{"formula": "a-HfO2 with an OH site density of 6.7 sites/nm²", "case": "reaction [C6H13S]* + HfCp(NMe2)3 → NMe2* + [C6H13S]Hf(C5H5)(NMe2)2 (HfCp(NMe2)3 = (cyclopentadienyl)tris(dimethylamido)hafnium) at a full inhibitor layer of hexanethiol (bound by HexSH + OH* → C6H13S* + H2O; 4.2 per nm²), in-plane cell area 1.19 nm², pressure of the gas 10 Pa", "xc": "transition-state theory on optB88-vdW//r2SCAN+rVV10", "remark": "not checked against measurements; a higher saddle may lie on the way; from a constrained structure, not a true saddle; in the adsorbed product the ligand only bridges to the surface; one patch of a glass that a learned potential made; other bonds change too; with estimated vibrations", "log10 of the back-reaction rate constant in s⁻¹ at 250 °C": 11.8}
{"formula": "clean W(110)", "case": "reaction SiH3(NSi2H6) → SiH2(NSi2H6)* + H* at a full inhibitor layer of (dimethylamino)trimethylsilane (bound by SiMe3(NMe2) → SiC5H14N* + ½ H2; 2.0 per nm²), in-plane cell area 1.48 nm², pressure of the gas 10 Pa", "xc": "transition-state theory on r2SCAN+rVV10", "remark": "not checked against measurements; the inhibitors move aside, over an unknown barrier; with estimated vibrations", "log10 of the back-reaction rate constant in s⁻¹ at 250 °C": 10.0, "log10 of the reactive sticking coefficient at 250 °C": 0.0}
{"formula": "clean Ru(0001)", "case": "reaction HfCp2Cl2 → Hf(C5H5)2Cl* + Cl* (HfCp2Cl2 = dichlorobis(cyclopentadienyl)hafnium) at a full inhibitor layer of acetic acid (bound by AcOH → C2H3O2* + ½ H2; 7.6 per nm²), less one molecule per cell,, in-plane cell area 1.57 nm², pressure of the gas 10 Pa", "xc": "transition-state theory on rev-vdW-DF2//r2SCAN+rVV10", "remark": "not checked against measurements; a product has no bond to the surface, and might desorb; an unconfirmed saddle; with estimated vibrations", "log10 of the back-reaction rate constant in s⁻¹ at 250 °C": -1.9}
{"formula": "clean Mo(110)", "case": "reaction MoO2(acac)2 → C10H13MoO6* + H* (by C-H scission; MoO2(acac)2 = bis(acetylacetonato)dioxomolybdenum) at a full inhibitor layer of bis(dimethylamino)dimethylsilane (bound by SiMe2(NMe2)2 → SiC6H17N2* + ½ H2; 2.0 per nm²), in-plane cell area 1.54 nm², pressure of the gas 10 Pa", "xc": "transition-state theory on r2SCAN+rVV10", "remark": "not checked against measurements; a product has no bond to the surface, and might desorb; the inhibitors move aside, over an unknown barrier; with estimated vibrations", "log10 of the back-reaction rate constant in s⁻¹ at 250 °C": 4.2}